First-principles data

At the HSE06-D3(BJ)//r2SCAN+rVV10 level, the reaction Ga* + 3 F* + Zn(C2H5)2(g) → Ga vacancy + GaF2(C2H5)(g) + ZnF(C2H5)(g) at a top Ga atom (originally bonded to 6 F) on sixfold-coordinated site on GaF₃(01-12) (cell area 2.01 nm²) (remark: r2SCAN+rVV10 missed its lab check on which materials etch) shows a net reaction energy per atom removed of 3.39 eV.